When bare Rh(111) following fluorine adsorption, 1.3 × 10¹⁴ cm⁻² F added (0.75 nm² cell) is calculated with r2SCAN+rVV10 (remark: from a provisional projection; its electronic state is in doubt; r2SCAN+rVV10's magnetism here may be an artefact), the mean F-Rh ICOHP (added F bonded to 3 Rh, in an fcc hollow) is -1.31 eV and the mean F-Rh bond order ICOBI (added F bonded to 3 Rh, in an fcc hollow) is 0.16.